First-principles data

Compound & Symmetry & System & Theory & Remark & Result \\
\hline
ZnTe & - & -3% biaxial strain in the (110) plane, other dimensions held & bond-order (force field) & - & strain energy 22.62 meV per atom; direction-averaged in-plane stress σ_ip (positive for tension) -4.738 GPa \\
hexagonal Ga3NO3 & P6_3/m, no. 176 & -0.5% biaxial strain in the (0001) plane & PBEsol & - & strain energy 0.652 meV per atom; direction-averaged in-plane stress σ_ip (positive for tension) -1.392 GPa \\
trigonal SrAl2Si2 & P-3m1, no. 164 & -1% uniaxial strain along [0001] & CHGNet 0.3.0 (machine-learned potential) & - & strain energy 0.002 meV per atom; axial stress under uniaxial loading (tensile positive) -0.013 GPa \\
orthorhombic Pt3Ni3Al2 & Pmmm, no. 47 & +1.6% biaxial strain in the (001) plane & PET-OMat-S (machine-learned potential) & - & strain energy 4.812 meV per atom; direction-averaged in-plane stress σ_ip (positive for tension) 3.531 GPa \\
beta-FeB & Pnma, no. 62 & +2% biaxial strain in the (001) plane & PBE & doubtful & strain energy 9.516 meV per atom \\
orthorhombic TiSiO4 & Cmmm, no. 65 & -0.8% biaxial strain in the (001) plane & rigid-ion Morse (force field) & - & strain energy 1.718 meV per atom; direction-averaged in-plane stress σ_ip (positive for tension) -3.732 GPa \\
hexagonal AgIn & P-6m2, no. 187 & -1% biaxial strain in the (11-20) plane & PBEsol & doubtful & strain energy 1.230 meV per atom \\
Ru2CoNiAl4 & R-3m & +3.6% uniaxial strain along [0001], other dimensions held & PET-OMat-S (machine-learned potential) & - & strain energy 15.71 meV per atom; axial stress under uniaxial loading (tensile positive) 10.41 GPa \\
trigonal LaLuAl2O6 & P-3m1, no. 164 & +2.25% biaxial strain in the (11-20) plane & MACE-MPA-0 (machine-learned potential) & - & strain energy 7.381 meV per atom; direction-averaged in-plane stress σ_ip (positive for tension) 4.286 GPa \\
CuAu-ordered Ga2SbAs & P-4m2, no. 115 & -0.8% biaxial strain in the (100) plane & PBEsol & - & strain energy 1.308 meV per atom; direction-averaged in-plane stress σ_ip (positive for tension) -0.991 GPa \\
WMoS2Se2 & P-6m2 & +1.5% uniaxial strain along [1-100], other dimensions held & PET-MAD-S 1.6+D3(BJ) (machine-learned potential) & - & strain energy 3.003 meV per atom; axial stress under uniaxial loading (tensile positive) 3.209 GPa \\
erniggliite (Tl2As2SnS6) & - & -1.2% biaxial strain in the (0001) plane & r²SCAN & - & strain energy 2.769 meV per atom; direction-averaged in-plane stress σ_ip (positive for tension) -1.385 GPa \\
cubic Cs2SeBr6 & Fm-3m, no. 225 & +1% biaxial strain in the (001) plane, other dimensions held & PBE & - & strain energy 0.806 meV per atom; direction-averaged in-plane stress σ_ip (positive for tension) 0.292 GPa \\
rhombohedral B2CS & R3m, no. 160 & -2.4% biaxial strain in the (11-20) plane & PET-MAD-S 1.6 (machine-learned potential) & - & strain energy 14.59 meV per atom; direction-averaged in-plane stress σ_ip (positive for tension) -11.38 GPa \\
orthorhombic SnGeN2 & Ima2, no. 46 & +1% biaxial strain in the (001) plane & PET-OMAD-S+D3(BJ) (machine-learned potential) & - & strain energy 2.056 meV per atom; direction-averaged in-plane stress σ_ip (positive for tension) 2.401 GPa \\
3C-SiC & F-43m, no. 216 & +3.6% uniaxial strain along [110] & PBEsol & - & strain energy 17.69 meV per atom; axial stress under uniaxial loading (tensile positive) 14.81 GPa \\
V2AlC MAX phase & P6_3/mmc, no. 194 & +2.4% uniaxial strain along [11-20], other dimensions held & SevenNet-l3i5 (machine-learned potential) & - & strain energy 4.870 meV per atom; axial stress under uniaxial loading (tensile positive) 5.271 GPa \\
monoclinic HfSnS2Se2 & Pm, no. 6 & +2% uniaxial strain along [001], other dimensions held & PET-OMAD-S+D3(BJ) (machine-learned potential) & - & strain energy 2.874 meV per atom; axial stress under uniaxial loading (tensile positive) 2.045 GPa \\
Bi2Te3 & R-3m & -1.2% biaxial strain in the (0001) plane & PBE+D3(BJ) & - & strain energy 1.923 meV per atom; direction-averaged in-plane stress σ_ip (positive for tension) -0.780 GPa \\
hexagonal SnGe2 & P-6m2, no. 187 & +2% biaxial strain in the (0001) plane, other dimensions held & PET-MAD-S 1.6+D3(BJ) (machine-learned potential) & - & strain energy 8.225 meV per atom; direction-averaged in-plane stress σ_ip (positive for tension) 2.372 GPa \\
SnSi4 & R-3m & -1.2% biaxial strain in the (10-10) plane & PBE & - & strain energy 3.493 meV per atom; direction-averaged in-plane stress σ_ip (positive for tension) -1.980 GPa \\
CuPt-ordered InGaP2 & R3m & +1% biaxial strain in the (0001) plane & LDA & - & strain energy 2.363 meV per atom; direction-averaged in-plane stress σ_ip (positive for tension) 1.623 GPa \\
Cs2HgGeBr6 & P4/mmm & -3% biaxial strain in the (001) plane, other dimensions held & SevenNet-l3i5 (machine-learned potential) & - & strain energy 12.50 meV per atom; direction-averaged in-plane stress σ_ip (positive for tension) -1.997 GPa \\
monoclinic YLuTa2O8 & C2, no. 5 & +2.4% biaxial strain in the (001) plane & MACE-MPA-0 (machine-learned potential) & - & strain energy 8.943 meV per atom; direction-averaged in-plane stress σ_ip (positive for tension) 4.271 GPa \\